* fcc Cu(111) with one surface Cu vacancy per cell, 89 Å² surface cell: LAK + Boltzmann transport (remark: the same calculation in r2SCAN missed its lab check) fraction of drift momentum lost in surface scattering, 1 - p (0 if specular) 0.322, resistivity size-effect coefficient per surface, Δρ × t, thick-film limit 3.78 μΩ cm nm, σ_diff per defect 10.5 Å², Δ(ρd) at 1 defect/nm², relative to the clean surface 1.23 μΩ cm nm
* Si-terminated C54 TiSi2(111) with a flat, clean surface, cut with its top layer 0.33 Å above the next (Ti) layer, primitive surface cell, with a the shortest axis and c the longest: r²SCAN + Boltzmann transport (remark: this method missed its lab check on pure metals) fraction of drift momentum lost in surface scattering, 1 - p (0 if specular) 0.478, (ρ_film − ρ0)·t/2 for a thick film with two identical surfaces, averaged over current directions 11.65 μΩ cm nm, resistivity increase due to surface scattering times film thickness, per surface, for thick films carrying current along [1-10] 12.11 μΩ cm nm, added resistivity times thickness per surface of a thick film (current perpendicular to [1-10]) 11.19 μΩ cm nm, unrelaxed 1 − p, with p the Fuchs specularity parameter (0 for specular reflection) 0.489, Δρ·d per surface, thick-film limit, p = 0 24.38 μΩ cm nm
* MnP-type NiSi(010) with one surface Ni vacancy per cell, 114 Å² surface cell: PBEsol + Boltzmann transport (remark: the same calculation in r2SCAN missed its lab check on pure metals) fraction of drift momentum lost in surface scattering, 1 - p (0 if specular) 0.571, (ρ_film − ρ0)·t/2 for a thick film with two identical surfaces, averaged over current directions 12.42 μΩ cm nm, resistivity increase due to surface scattering times film thickness, per surface, for thick films carrying current along [100] 9.02 μΩ cm nm, resistivity increase due to surface scattering times film thickness, per surface, for thick films carrying current along [001] 15.80 μΩ cm nm, σ_diff per defect 20.2 Å², Δ(ρd) at 1 defect/nm², relative to the clean surface 4.40 μΩ cm nm
* bcc W(100) roughened by a two-layer-high mound of about one monolayer of its own atoms, lateral cell area of 161 Å²: PBEsol + Boltzmann transport (remark: the same calculation in r2SCAN missed its lab check; the bare face reconstructs in this cell) fraction of drift momentum lost in surface scattering, 1 - p (0 if specular) 0.867, resistivity size-effect coefficient per surface, Δρ × t, thick-film limit 15.01 μΩ cm nm
* H-adsorbed CuAl2(110) (θ phase, Al-terminated, one adatom per supercell), cut with its top layer 1.35 Å above the next (Al) layer, termination variant 1, 163 Å² surface cell: PBEsol + Boltzmann transport (remark: the same calculation in r2SCAN missed its lab check on pure metals) fraction of drift momentum lost in surface scattering, 1 - p (0 if specular) 0.427, (ρ_film − ρ0)·t/2 for a thick film with two identical surfaces, averaged over current directions 5.34 μΩ cm nm, resistivity increase due to surface scattering times film thickness, per surface, for thick films carrying current along [001] 4.42 μΩ cm nm, resistivity increase due to surface scattering times film thickness, per surface, for thick films carrying current along [1-10] 6.27 μΩ cm nm, σ_diff per defect 8.3 Å², Δ(ρd) at 1 defect/nm², relative to the clean surface 1.04 μΩ cm nm
* Pmmn Cu3Al(100) roughened by a half-monolayer strip of its own atoms between two straight steps, steps about 15.4 Å apart, 138 Å² surface cell, with the a axis shorter than b: LAK + Boltzmann transport (remark: the same calculation in r2SCAN missed its lab check on pure metals) fraction of drift momentum lost in surface scattering, 1 - p (0 if specular) 0.427, (ρ_film − ρ0)·t/2 for a thick film with two identical surfaces, averaged over current directions 7.54 μΩ cm nm, thick-film resistivity increase times thickness per surface for current along [001], parallel to the steps 5.27 μΩ cm nm, excess resistivity–thickness product per surface in the thick-film limit, with current along [010] normal to the step edges 9.82 μΩ cm nm
* D513 Cu2Al3(11-20) under a thin melt-quenched SiO2 layer, layer atom density 38 per nm², sample mean (N = 2), simulation cell area 142 Å²: PBEsol + Boltzmann transport (remark: the same calculation in r2SCAN missed its lab check on pure metals; a learned potential made the layer; a wider cell would probably scatter more) fraction of drift momentum lost in surface scattering, 1 - p (0 if specular) 0.815, (ρ_film − ρ0)·t/2 for a thick film with two identical surfaces, averaged over current directions 21.93 μΩ cm nm, resistivity increase due to surface scattering times film thickness, per surface, for thick films carrying current along [0001] 26.94 μΩ cm nm, resistivity increase due to surface scattering times film thickness, per surface, for thick films carrying current along [1-100] 16.87 μΩ cm nm
* CsCl-type RhAl(110) roughened by 0.25 monolayer of its own atoms on random lattice sites, mean of 2 samples, 100 Å² surface cell: r²SCAN + Boltzmann transport (remark: this method missed its lab check on pure metals; a wider cell would probably scatter more) fraction of drift momentum lost in surface scattering, 1 - p (0 if specular) 0.442, (ρ_film − ρ0)·t/2 for a thick film with two identical surfaces, averaged over current directions 12.50 μΩ cm nm, resistivity increase due to surface scattering times film thickness, per surface, for thick films carrying current along [001] 15.72 μΩ cm nm, resistivity increase due to surface scattering times film thickness, per surface, for thick films carrying current along [1-10] 9.29 μΩ cm nm